Simulation summary

According to DFT (PBEsol), NiCo2Ti2Si4 (11-20) (space group P-3m1, #164) (d_slab = 7.6 Å) has a surface energy of 2.00 J/m2.
According to DFT (r2SCAN), the N(O) defect (3-fold site) in fergusonite gadolinium tantalate (space group C2/c, #15) (1 out of 16) (remark: doubtful: it includes the strain energy of another functional's geometry) has a substitution energy E_sub of 5.40 eV.
According to DFT (r2SCAN), AuCa2O2Br (space group R-3m, #166) has a formation energy of -2.28 eV per atom.
At the DFT (r2SCAN) level, the neutral v(Ir) defect (site 4 of 4) in CuIr9V2 (space group P4/mmm, #123) (48-atom supercell, elemental reference states) shows a formation enthalpy of 2.25 eV.
At the LAK level, the neutral Se(S) defect (next to 2 Cd and 2 Mg) in ordered Mg0.5Cd0.5S0.5Se0.5 (space group Cm, #8) (36-atom supercell, elemental reference states) (remark: doubtful: it includes the strain energy of another functional's geometry) shows a formation enthalpy of 0.45 eV.
At the LDA+U level, the Cs(Rb) defect in URbO3 (space group Pm-3m, #221) (1 out of 7) shows a M_tot per cell of 7 μB and a highest spin magnetic moment among all atomic sites of 0.859 μB.
At the DFT (r2SCAN) level, Gd substituting for Mo in MoP2 (space group Cmc21) (1 in 12) (remark: doubtful: it includes the strain energy of another functional's geometry) shows a substitution energy E_sub of 1.25 eV.
At the DFT (r2SCAN) level, Ti2Se3 (10-11) (space group R-3c, #167) (d_slab = 5.2 Å) shows a valence band maximum below the vacuum level of 4.96 eV.
According to hybrid DFT (HSE06), a (10-10) surface slab of La2CaTe3 (thickness ≈ 12 Å, indexed as {211} in the underlying cubic cell, Lu substituted for the outermost La) has a D(E) averaged from about 0.2 eV below to about 0.2 eV above EF of 0.523 states/eV per atom.
At the PET-OMat-S (machine-learned potential) level, the Cu(Ni) defect in AuNiTi2 (space group P4mm, #99) (1 out of 8) shows a substitution energy E_sub of 0.26 eV.
According to MS-PBEl, the P(S) defect in ordered Hf2Se0.5S0.5 (space group P-6m2, #187) (1 out of 4) has a D(E) averaged from about 0.4 eV below to about 0.4 eV above EF of 0.344 states/eV per atom.
At the HSEsol level, Hf substituting for La (site 1 of 2) in LaZnSn (space group P63/mmc) (1 in 12) shows a D(E) averaged from about 0.4 eV below to about 0.4 eV above EF of 0.240 states/eV per atom.
At the DFT (PBEsol) level, Sn2Ga2In3 (space group C2/m, #12) shows a unit-cell parameter a of 10.19 Å, a b-axis length of 5.100 Å, a lattice parameter c of 6.405 Å, a D_calc of 7.208 g cm⁻³, an average nearest-neighbor distance ⟨dNN⟩ of 2.909 Å and a β angle of the conventional unit cell of 92.87 degrees.
At the N12 level, ordered W0.5Mo0.5GeSi (space group Amm2, #38) shows a D(E) averaged from about 0.2 eV below to about 0.2 eV above EF of 0.139 states/eV per atom.
According to DFT (r2SCAN), PbNi5As (space group P4/mmm, #123) has an average volume per atom of 13.2 Å3/atom.
According to r2SCAN+rVV10, the C(N) defect (next to 1 Cr, 1 Ti and 4 W) in Cr2WTiN2 (space group P4mm, #99) (1 out of 8) has a substitution energy E_sub of 0.89 eV.
At the DFT (PBEsol) level, Al2PdFe2B2 (100) (space group Cmmm, #65) (d_slab = 7.2 Å) shows a D(E) averaged from about 0.2 eV below to about 0.2 eV above EF of 0.636 states/eV per atom, a DOS spin polarization near EF of -14.10 % and a highest spin magnetic moment among all atomic sites of 1.284 μB.
At the r2SCAN+rVV10 level, the (110) surface of Ti2CoGa (space group P4/mmm) (3.9 Å film) shows a work function φ of 4.17 eV.
At the TASK level, the (010) surface of CdHg2STe2 (space group Cmc21) (7.7 Å film) shows a valence band maximum below the vacuum level of 5.38 eV.
At the DFT (r2SCAN) level, Ru substituting for Ir in IrCoNi2Al4 (space group R-3m) (1 in 4) shows a unit-cell parameter a of 4.108 Å, a lattice parameter c of 20.12 Å, an average of the 14 shortest interatomic distances from the doping site of 2.687 Å and a ΔV_atom/V_atom of -0.254 %.
At the PET-OMat-S (machine-learned potential) level, ordered Cd0.2Hg0.8Se0.8Te0.2 (space group I-4m2, #119) shows an average volume per atom of 31.8 Å3/atom.
According to r2SCAN+SOC, the Ag(Cu) defect in Cu2Hf (space group P6/mmm, #191) (1 out of 24) has a D(E) averaged from about 0.4 eV below to about 0.4 eV above EF of 0.521 states/eV per atom.
At the DFT (r2SCAN) level, Ga4IrFeY2 (110) (space group Amm2, #38) (d_slab = 8.9 Å) (remark: not the ground state) shows a D(E) averaged from about 0.2 eV below to about 0.2 eV above EF of 0.560 states/eV per atom, a DOS spin polarization near EF of -13.22 % and a highest spin magnetic moment among all atomic sites of 2.914 μB.
At the hybrid DFT (HSE06) level, a 2D sheet of AuSb2S2 shows a computed HOMO-LUMO energy gap ΔEHL of 0.000 eV.
According to HISS, the (11-20) surface of RhAl3S6 (space group R-3) (9.0 Å film) has a CBM depth below vacuum of 5.54 eV.
At the HSE12s level, HfAs (001) (space group Cmcm, #63) (d_slab = 10.9 Å) shows a D(E) averaged from about 0.2 eV below to about 0.2 eV above EF of 0.350 states/eV per atom.
At the hybrid DFT (HSE06) level, ordered In0.2Ga0.8As0.8Sb0.2 (100) (space group Imm2, #44) (d_slab = 8.3 Å) shows an average nearest-neighbor distance ⟨dNN⟩ of 2.489 Å, a film thickness (nucleus to nucleus) of 6.922 Å and a separation of the closest pair of atoms of 2.425 Å.
At the AM05 level, cubic LaAlO3 (space group Pm-3m) (remark: doubtful) shows a hole effective mass (harmonic mean over directions) of 0.891 m_e.
At the PET-OMAD-S (machine-learned potential) level, BiMg4K2Rb2Sb3 (space group I4mm, #107) shows a vt (polycrystal) of 1.803 km/s and a θD from elastic constants of 186.4 K.
At the hybrid DFT (HSE06) level, Au6RhZr2 (010) (space group C2/m, #12) (d_slab = 3.8 Å) shows a D(E) averaged from about 0.2 eV below to about 0.2 eV above EF of 0.292 states/eV per atom.
At the HISS level, Ga5Rh6Sc (010) (space group Cmmm, #65) (d_slab = 12.8 Å) shows a D(E) averaged from about 0.2 eV below to about 0.2 eV above EF of 0.268 states/eV per atom.
According to hybrid DFT (HSE06), C8N4H24BrCl (space group P21, #4) has a computed band gap of 6.31 eV.